Q: What does r2SCAN+rVV10 give for pyridine adsorbed on fluorinated monoclinic ZrO2(-111), with 18.0 F per nm² (coverage 0.75 per nm², intact) (remark: the surface is metastable, as it has a lower form; a bond of the surface opens)?
A: The length of the shortest adsorbate-to-surface N-Zr bond is 2.43 Å.